DFT results

| crystal | symmetry | functional | result |
|---|---|---|---|
| CaCl₂O₄Sb₂Sr | Amm2 | DFT (PBEsol) | elastic Debye temperature 264.8 K |
| BiLu₂N | P4/nmm | DFT-LDA | formation energy -1.4 eV per atom |
| BiPd₄Sn | F4̄3m | DFT (PBEsol) | formation energy -0.1 eV per atom |
| Ca₃Cd₂O₆Sr | C2 | DFT (PBEsol) | volume 14 Å³ per atom |